Calculated properties

formula  case  method  result
gaseous SnCl(NH2)2  name: diamidochlorotin  ωB97X-D3(BJ)  net Hirshfeld charge on the Sn atom 0.48 e; net Hirshfeld charge on the Cl atom -0.24 e; lowest Hirshfeld charge on a single amido ligand -0.13 e; maximum amido ligand charge (Hirshfeld) -0.11 e; Sn Hirshfeld spin population 0.53; Cl Hirshfeld spin population 0.09
gaseous Sn(NEtMe)2  name: bis(ethylmethylamido)tin  ωB97X-D3(BJ)  net Hirshfeld charge on the Sn atom 0.34 e; Hirshfeld charge on each ethylmethylamido ligand -0.17 e
gaseous SnH2(OMe)2⁺  doublet, cation of: dihydridodimethoxotin  ωB97X-D3(BJ)  net Hirshfeld charge on the Sn atom 0.78 e; charge from Hirshfeld population analysis on each terminal H bound to the central Sn 0.00 e; lowest charge on any coordinated methoxy group from Hirshfeld population analysis -0.12 e; max q_Hirshfeld(OMe ligand) 0.35 e; Sn Hirshfeld spin population 0.01; Hirshfeld spin population on each terminal H atom bonded to the central Sn 0.01
gaseous SnBrI3  name: bromotriiodotin  ωB97X-D3(BJ)  net Hirshfeld charge on the Sn atom 0.33 e; net Hirshfeld charge on the Br atom -0.14 e; Hirshfeld (stockholder) charge of each I atom -0.07 e
gaseous SnHI  name: hydridoiodotin  ωB97X-D3(BJ)  net Hirshfeld charge on the Sn atom 0.32 e; net Hirshfeld charge on the H atom -0.13 e; net Hirshfeld charge on the I atom -0.19 e
gaseous SnMeF3  name: trifluoro(methyl)tin  ωB97X-D3(BJ)  net Hirshfeld charge on the Sn atom 0.83 e; Hirshfeld (stockholder) charge of the coordinated methyl group 0.03 e; Hirshfeld (stockholder) charge of each F atom -0.28 e
gaseous SnH(OH)3⁺  doublet, cation of: hydridotrihydroxotin  ωB97X-D3(BJ)  net Hirshfeld charge on the Sn atom 0.94 e; Hirshfeld net atomic charge of the lone H substituent at the central Sn 0.04 e; lowest charge on any coordinated OH group from Hirshfeld population analysis -0.10 e; highest Hirshfeld charge on an OH ligand 0.06 e; Sn Hirshfeld spin population 0.00; Hirshfeld spin population of the monatomic H ligand on the central Sn 0.00
gaseous SnMe3(GeH3)⁺  doublet, cation of: (germyl)trimethyltin  ωB97X-D3(BJ)  net Hirshfeld charge on the Sn atom 0.60 e; net Hirshfeld charge of each methyl (CH3) ligand 0.01 e; Hirshfeld charge on the germyl ligand 0.38 e; Sn Hirshfeld spin population 0.27; Hirshfeld ρs per Me ligand 0.05; Hirshfeld spin population on the germyl ligand 0.58